Ti diffusion along the Σ5 (310)[001] symmetric tilt grain boundary in bcc Mo by DFT-PBEsol (remark: the same calculation in r2SCAN missed its lab check) => segregation energy from its most stable site in bulk Mo (negative if bound) 0.06 eV